DFT results

- 4H-SiC, Mg–Be defect pair (MgSi–BeSi), both defect sites at hexagonal (h) Si positions, net magnetization 1 μB in charge state -1 and 0 μB in charge state -2, with charge state -2 in a metastable structure: DD-r2SCAN (remark: the spin is unsure) transition level above valence band (-1/-2) 1.29 eV, transition level below conduction band (-1/-2) 2.22 eV
- diamond-cubic Ge, H in an interstitial position ($\mathrm{H_{i}}$), at the measured lattice, charge 0, spin 1/2, about D3d symmetry, nucleus: Ge with 4 Ge at 2.44 to 2.45 Å, 7.66 Å from the atom with the most spin, mean of 6 alike: r2SCAN on HSE06 geometries (remark: this charge is never the stable one; probably depends on the cell's size; the isotropic part lacks core polarization) isotropic ⁷³Ge hyperfine coupling a -9.14 MHz, axial ⁷³Ge hyperfine coupling b (A∥ = a + 2b) -0.10 MHz
- 2H-phase MoS$_2$ (P63/mmc) with 2.08% C-for-S substitution (dopant concentration 7.7×10²⁰ cm⁻³), neutral dopants periodically arranged in the layered bulk, cell fixed to the undoped r2SCAN+rVV10 one, spin-orbit interaction omitted: r2SCAN on r2SCAN+rVV10 geometries (remark: not checked against measurements; the valence band edge is ill-defined) shift on doping of the lowest level into which the valence band edge splits -0.198 eV, spectral weight of the lowest level into which the valence band edge splits 70 %, shift on doping of the second-lowest level into which the valence band edge splits 0.504 eV, spectral weight of the second-lowest level into which the valence band edge splits 25 %
- a-Si$_2$N$_2$O (1.7 NH$_2$ nm⁻², 3.4 OH nm⁻², 3.4 NH nm⁻²), etch step (*NH)(*O)SiF2 + HCl(g) → (*O)SiClF2···*NH2 (HCl adding across the Si-N back bond; once the site has reacted with 1 HF), Si site with initial bond lengths Si–F 1.58 and 1.60 Å, Si–O 1.62 Å, Si–N 1.68 Å, 1.18 nm² cell: HSE06-D3(BJ)//r2SCAN+rVV10 (remark: not checked against measurements; a proton is already shared or passed in the adsorbed state; one patch of a glass that a learned potential made; one site of one small amorphous model; the surface is metastable, as it has a lower form) adsorption energy before reaction (negative if bound) -0.94 eV
- a Ge dangling bond (backed by three O) near the interface of GeO2 on Ge(001), 3.7 Å into the amorphous GeO2 from interface 2, total charge 0, reaction: Ge• + H2O → Ge-OH + H: DFT (r2SCAN) (remark: one path at one site in one model; the released atom ends up bonded, not free; not checked against measurements) reverse barrier 1.56 eV
- rutile (TiO$_2$)_16 cell with B occupying 3 of the Ti sites and 1 of the interstitial sites, energetically most favorable arrangement found, no external stress, P1 space group, axes of the rutile parent cell with a ≤ b, single-domain fixed-cell response at 0 K: DFT-LDA (remark: the same calculation in r2SCAN+rVV10 missed its lab check; the rutile cell can't hold a distortion that may lower it; the cell is polar, so this may be a frozen ferroelectric's response; undoped rutile TiO2 comes out much too soft) permittivity between fields of ±1 MV/cm (along b) 56.6, polarization induced by 1 MV/cm (along b, in the stiffer sense) 4.76 μC/cm², energy density stored at 1 MV/cm (along b, in the stiffer sense) 2.32 J/cm³, polarization induced by 1 MV/cm (along b, in the softer sense) 5.09 μC/cm², energy density stored at 1 MV/cm (along b, in the softer sense) 2.54 J/cm³
- NH$_2$/H-terminated AlN(10$\bar{1}$0) (one NH$_2$ per surface Al, one H per surface N), reaction N-H* + N-Al(NH2)2* → (N)2Al(NH2)* + NH3 (condensation; following N-H* + AlMe3 → N-AlMe2* + CH4 and then N-AlMe2* + NH3 → N-AlMe(NH2)* + CH4 and then N-AlMe(NH2)* + NH3 → N-Al(NH2)2* + CH4; the grafted Al is bonded to one N and one NH2 of the surface), calculated in a cell of 0.93 square nanometers: r2SCAN+rVV10 (remark: may be largely strain) computed gap of the thin slab with its surface states (after the step, with any gaseous product gone) 3.29 eV
- H_O in a-InYO (In:Y = 5:1), H bound to a pair of In atoms at distances of 1.88 and 2.24 Å, q = +1, no O closer to H than the one at 2.71 Å: DFT (r2SCAN) (remark: a learned potential made the glass; this method's wavenumbers just missed their lab check) highest harmonic wavenumber of H 1317 cm-1, Bader charge of H -0.48 e
- amorphous In-Ga oxide (In:Ga = 1:2), O atom (bonded to 1 In and 3 Ga; 3.86 Å from the defect) at interstitial H (charge +1; as a hydroxyl; nearest metals Ga at 2.2 Å, Ga at 2.4 Å, Ga at 2.7 Å, Ga at 2.7 Å and Ga at 2.8 Å): DFT (r2SCAN) (remark: not checked against measurements; a learned potential made the glass; includes a lasting rearrangement of the glass; without the cell's charged background, about 0.2 eV higher per unit of positive charge; with the core hole its sign may differ) initial-state O 1s binding-energy shift (relative to its element's mean in the defect-free film) 0.33 eV, initial-state O 1s binding-energy shift (relative to the same atom without the defect) 0.16 eV
- Al(N(CH$_3$)$_2$)2(Cp)* → Al(N(CH$_3$)$_2$)(Cp)* + N(CH$_3$)$_2$* on the Al/Ru-terminated RuAl(110) surface: harmonic transition-state theory on rev-vdW-DF2 (remark: this method missed its lab check on barriers; an adsorbate's ring lies on the surface, and has nearly left its metal) log10 of the forward rate constant in s⁻¹ (200 °C) 0.7, log10 of the forward rate constant in s⁻¹ (300 °C) 2.9, log10 of the forward rate constant in s⁻¹ (400 °C) 4.5, log10 of the backward rate constant in s⁻¹ (300 °C, per site at unit coverages) 6.5
- isolated Mn adatom at a close-packed step edge of Ta(110): DFT (PBEsol) (remark: functionals disagree on its spin) distance to the nearest Ta atom (at the step's foot) 2.42 Å, Bader charge (at the step's foot) -0.30 e, magnitude of its Hirshfeld spin moment (at the step's foot) 2.76 μB
- zinc blende GaP in F$\bar{4}$3m, #216, vacancy–Te defect pair (VGa–TeP), charge +1, spin 3/2, about C3v symmetry, nucleus: Te with 3 Ga at 2.68 Å, part of the defect, 3.52 Å from the atom with the most spin: PBEsol on HSE06 geometries (remark: the ground state is unsure; not a gapped ground state in this method) net spin on the atom (in its Voronoi cell) 0.174 electrons
- gas-phase addition MoO$_2$(acac)2 + CH$_3$OH → MoO(CH$_3$O)(acac)2(OH), acac: acetylacetonate: PW6B95-D3(BJ)//ωB97X-D3(BJ) (remark: not checked against measurements; part of the path wasn't followed, so the barrier may be higher) activation enthalpy at 298 K (from separated reactants, singlet path) 95.4 kJ/mol
- bare monoclinic HfO2(001), C atom (bonded to H, 2 C and Hf; one of 5 alike) of intact adsorbed HfCp(NMe2)3, coverage 0.95 per nm²: HSE06 ΔSCF on r2SCAN+rVV10 geometries (remark: its lab check passed, but had no case like this; the surface is metastable, as it has a lower form; partly dissociated, with a bond stretched by over 18%; a bond of the surface opens) core-level C 1s binding energy (from the vacuum level of the adsorbate-free surface, calibrated to one measured line) 289.68 eV
- amorphous In-Ga-Zn oxide (In:Ga:Zn = 2:1:1), H atom (neighbours In at 1.80 Å (which has 4 O), In at 1.93 Å (5 O); nearest O at 2.66 and 2.67 Å) at an O vacancy holding two H (charge 0; as two H on metals; the missing O was bonded to 3 In; nearest metals In at 1.9 Å, In at 2.1 Å, In at 2.3 Å, In at 3.1 Å and Ga at 3.4 Å): HSE06 on r2SCAN geometries (remark: such values missed their lab check, which had only other elements; a learned potential made the glass) quadrupole coupling C_Q of ²H 0.069 MHz, field-gradient asymmetry η 0.21
- a-SiO$_2$ slab carrying 1.4 free OH per nm² of surface, etch step (*O)2SiF2 + HF(g) + H2O(g) → (*O)SiF3 + *OH + H2O(g) (HF breaking the Si-O back bond, with H2O as the proton's relay; once the site has reacted with 1 HF), at the Si atom initially bonded to two F (1.58, 1.58 Å) and two O (1.59, 1.61 Å), 1.61 Å bond cleaved, 1.45 nm² surface cell: r2SCAN+rVV10 (remark: one patch of a glass that a learned potential made; one site of one small amorphous model; other bonds change too; the surface is metastable, as it has a lower form) length of the new Si-F bond in the product 1.56 Å, length of the new O-H bond in the product 0.97 Å
- hydroxylated α-Al$_2$O$_3$(0001) surface with 15.3 bridging OH groups per nm², band of the Al-O stretch of OH bonded to two Al (mixed with the Al-O stretch of OH bonded to two Al and Ti; the lower in wavenumber of 2 such; one mode per cell) at the reacting site after the step O-SiMe3* + TiCl4 → O-TiCl3* + SiMe3Cl (earlier: SiMe3(NMe2) binds at O-H and loses NMe2 as HNMe2), cell covering 1.4 square nanometres: rev-vdW-DF2 (remark: such values missed their lab check in r2SCAN+rVV10; the product may have lower forms; less sure, as it couples to atoms that were held) harmonic wavenumber 621 cm-1
- the reaction Mo(CH2CHCH2)Cp(CO)2* + O* → MoCp(CO)2* + CH2CH(CH2)O* on Mo(110) precovered with 9.1 O per nm², 1.75 nm² cell: rev-vdW-DF2 (remark: this method missed its lab check on clean surfaces' barriers; the barrier may be too high, as the path starts above the reactants' lowest state; the layer rearranges into a higher form than its reference, and a lower one may exist; the barrier may be too low, as DFT didn't follow the whole path; DFT didn't follow the whole path) activation barrier from the separately adsorbed reactants 1.98 eV
- amorphous indium zinc oxide with an atomic In:Zn ratio of 1:5, Zn atom (bonded to 4 O; 3.26 Å from the defect) at interstitial H (charge -1; as H on metal; nearest metals Zn at 1.6 Å, In at 1.9 Å, Zn at 2.2 Å, Zn at 3.1 Å and In at 3.2 Å): DFT (r2SCAN) (remark: not checked against measurements; a learned potential made the glass; usually not the lowest form at this charge; includes a lasting rearrangement of the glass; without the cell's charged background, about 0.2 eV higher per unit of positive charge; with the core hole its sign may differ) initial-state Zn 1s binding-energy shift (relative to its element's mean in the defect-free film) -0.02 eV, initial-state Zn 1s binding-energy shift (relative to the same atom without the defect) 0.15 eV
- CH3C(CH3)NCHCH2 adsorbed on Al-terminated Ni2Al3(10-11): rev-vdW-DF2 shortest bond from adsorbate C to surface Al 2.09 Å, shortest bond from adsorbate N to surface Al 2.03 Å, longest C-C bond length within the adsorbate 1.53 Å, longest C-N bond length within the adsorbate 1.49 Å
- h-BN in P63/mmc, B on N's site next to N on B's site, at the measured lattice, charge +1, spin 1/2, about Cs symmetry, nucleus: B with 3 N at 1.39 to 1.55 Å, 2.45 Å from the atom with the most spin: hybrid DFT (HSE06) quadrupole coupling eQVzz/h of ¹¹B 3.38 MHz, field-gradient asymmetry η 0.61, net spin on the atom (in its Voronoi cell) 0.013 electrons, net s spin on the atom (in its PAW sphere) -0.002 electrons, net p spin on the atom (in its PAW sphere) 0.001 electrons
- GaN(0001) with three Cl for every four top Ga atoms, one impact of a neutral 50 eV Ar atom, impinging along the normal 0.1 Å from the top atom (Cl), path 0.13 Å from Cl raised 2.1 Å above the top and 0.40 Å from Ga at the top, 0 K substrate, snapshot at maximum force on the projectile: PBEsol on r2SCAN geometries (remark: not checked against measurements; one trajectory, not a mean) potential energy (relative to the slab at rest and the projectile far away) 24.95 eV
- bilayer of GaSe-type GaInSe2 (Se-Ga-In-Se from the bottom) on GaSe-type GaInSe2 (Se-In-Ga-Se from the bottom) sliding from AbbA BccB to AbbA CaaC stacking, stacking order: bottom → top, anions: uppercase: rev-vdW-DF2 (remark: the same calculation in r2SCAN+rVV10 missed its lab check; sensitive to the choice of valence shells) width of a shear domain wall (Frenkel-Kontorova model) 3.62 nm
- SiO$_2$ on polar-face Al$_{0.25}$Ga$_{0.75}$N, O atom (bonded to 1 Si at 1.58 Å and 1 Ga at 1.80 Å with an angle of 124°; 3.1 Å from the defect's centre; 1.4 Å into the amorphous SiO2 from the interface at the N face (000-1) of Al0.25Ga0.75N) at an N dangling bond (backed by two Ga and one Al) with O in place of the N (charge 0; 1.1 Å into the Al0.25Ga0.75N from the interface at the N face (000-1) of Al0.25Ga0.75N) in a stack: r2SCAN ΔSCF on HSE06 geometries (remark: atoms' shifts narrowly missed their lab check; one small model of the interface) core-level O 1s binding-energy shift (relative to the mean line inside the amorphous SiO2 without the defect) -0.89 eV